First-principles data

crystal	space group	experiment	method	result
BaCu2O2	C2/m	-	r²SCAN	mass density 5.50 g/cm³; decomposition energy (negative if stable) 40 meV atom⁻¹; atomisation energy per atom 4.56 eV/atom
CdSb₇As	#8	-	r2SCAN+rVV10	mass density 6.59 g/cm³; decomposition energy (negative if stable) 30 meV atom⁻¹; atomisation energy per atom 2.66 eV/atom; D(EF) 0.06 per eV per atom
Na₂SrZn	#99	-	r²SCAN	mass density 2.47 g/cm³; decomposition energy (negative if stable) 105 meV atom⁻¹; atomisation energy per atom 1.35 eV/atom; D(EF) 0.38 per eV per atom
LiMgF₃	#148	-	GGA-PBEsol	mass density 2.86 g/cm³
LiN	#71	-	r²SCAN	mass density 1.94 g/cm³; atomisation energy per atom 3.57 eV/atom; D(EF) 0.172 per eV per atom
filled skutterudite EuOs₄Sb₁₂	-	-	r²SCAN	mass density 9.58 g/cm³; decomposition energy (negative if stable) -17 meV atom⁻¹; atomisation energy per atom 4.04 eV/atom; D(EF) 0.78 per eV per atom
La₃Y₂N	#194	-	r²SCAN	mass density 5.92 g/cm³; atomisation energy per atom 4.70 eV/atom
thiogallate-type cadmium aluminum selenide	-	density = 4.54 g/cm³ (defect chalcopyrite)	r²SCAN	mass density 4.39 g/cm³; decomposition energy (negative if stable) -38 meV atom⁻¹; atomisation energy per atom 3.60 eV/atom
CaAl₂As₂	#194	-	r2SCAN+rVV10	mass density 3.52 g/cm³; decomposition energy (negative if stable) 32 meV atom⁻¹; atomisation energy per atom 3.99 eV/atom
Y₅AlGe₂	#63	-	r²SCAN	mass density 4.92 g/cm³; decomposition energy (negative if stable) 8 meV atom⁻¹; atomisation energy per atom 4.73 eV/atom; D(EF) 0.58 per eV per atom
Cs₄PtH₄	#129	-	r2SCAN+rVV10	mass density 3.15 g/cm³; decomposition energy (negative if stable) 16 meV atom⁻¹; atomisation energy per atom 2.42 eV/atom
TaSbO₄	#15	TaSbO4 (stibiotantalite, Pna21): density = 7.53 g/cm³	r2SCAN+D4	mass density 7.51 g/cm³; decomposition energy (negative if stable) 7 meV atom⁻¹
KAcO₂	#194	-	r²SCAN	mass density 6.09 g/cm³; atomisation energy per atom 5.28 eV/atom
Ba2NiH6	Fm-3m	-	DFT-LDA	mass density 4.97 g/cm³; D(EF) 0.34 per eV per atom
Cs₂TeS₂	#44	-	r2SCAN+rVV10	mass density 4.34 g/cm³; decomposition energy (negative if stable) 28 meV atom⁻¹; atomisation energy per atom 3.06 eV/atom
KZnAs	P63/mmc	-	r²SCAN	mass density 3.78 g/cm³; decomposition energy (negative if stable) -102 meV atom⁻¹
tetradymite-type Sb₂Te₂Se	-	-	r2SCAN+rVV10	mass density 6.18 g/cm³; decomposition energy (negative if stable) -12 meV atom⁻¹; atomisation energy per atom 2.86 eV/atom
alpha-zirconium nitride iodide	-	density = 5.31 g/cm³ (FeOCl type, X-ray density, X-ray powder diffraction)	r2SCAN+rVV10	mass density 5.30 g/cm³; atomisation energy per atom 5.74 eV/atom
rock-salt zirconium monoarsenide	-	-	r²SCAN	mass density 6.78 g/cm³; decomposition energy (negative if stable) 67 meV atom⁻¹; atomisation energy per atom 5.54 eV/atom; D(EF) 0.51 per eV per atom
KZn4AsTe3	P63mc	-	r²SCAN	mass density 5.14 g/cm³; decomposition energy (negative if stable) 123 meV atom⁻¹; atomisation energy per atom 2.31 eV/atom
PdP₄	#14	-	r²SCAN	mass density 4.50 g/cm³; atomisation energy per atom 3.78 eV/atom; D(EF) 0.47 per eV per atom
YOsB₂	#62	-	r²SCAN	mass density 10.03 g/cm³; decomposition energy (negative if stable) -5 meV atom⁻¹; atomisation energy per atom 6.78 eV/atom; D(EF) 0.36 per eV per atom
LiNb₂B₂	#127	-	r²SCAN	mass density 6.20 g/cm³; decomposition energy (negative if stable) 248 meV atom⁻¹; atomisation energy per atom 5.80 eV/atom; D(EF) 0.41 per eV per atom
LiMgPdGe	#216	-	r²SCAN	mass density 5.81 g/cm³; atomisation energy per atom 3.28 eV/atom; D(EF) 0.29 per eV per atom
caesium lithium molybdate (CsLiMoO₄)	#216	-	r2SCAN+rVV10	mass density 3.40 g/cm³; decomposition energy (negative if stable) 11 meV atom⁻¹; atomisation energy per atom 5.15 eV/atom
ThBr₂Cl₂	#12	-	r2SCAN+D4	mass density 4.52 g/cm³; decomposition energy (negative if stable) 34 meV atom⁻¹
Ti3Pd5	P4/mmm	-	r²SCAN	mass density 9.13 g/cm³; decomposition energy (negative if stable) -1 meV atom⁻¹; atomisation energy per atom 4.95 eV/atom; D(EF) 0.57 per eV per atom
Ir2BeGa	Fm-3m	-	GGA-PBE	mass density 15.13 g/cm³; decomposition energy (negative if stable) -4 meV atom⁻¹; atomisation energy per atom 5.72 eV/atom; D(EF) 0.21 per eV per atom
PbSnF4	Aem2	PbSnF4 (tetragonal, P4/nmm): density = 6.57 g/cm³ (X-ray density)	r2SCAN+rVV10	mass density 6.95 g/cm³; decomposition energy (negative if stable) -8 meV atom⁻¹; atomisation energy per atom 4.22 eV/atom
SrAl2Si2O8	C2/c	density = 3.08 g/cm³ (monocelsian)	r2SCAN+rVV10	mass density 3.10 g/cm³; decomposition energy (negative if stable) 9 meV atom⁻¹; atomisation energy per atom 6.51 eV/atom
LuReC₂	#194	-	r²SCAN	mass density 13.93 g/cm³; decomposition energy (negative if stable) 96 meV atom⁻¹; atomisation energy per atom 7.09 eV/atom; D(EF) 0.07 per eV per atom
CaScS₂	#166	-	r²SCAN	mass density 3.10 g/cm³; decomposition energy (negative if stable) 46 meV atom⁻¹; D(EF) 0.42 per eV per atom